* CaLa2FeO6 [R-3], +1% uniaxial strain along [0001]: LAK largest on-site spin moment 1.898 μB
* monoclinic ordered Hf₀.₅Zr₀.₅Si₂ [P2/c], constrained to the HfTiSi₄ lattice: PBEsol electronic density of states near the Fermi level (within about 0.4 eV) 0.307 states/eV per atom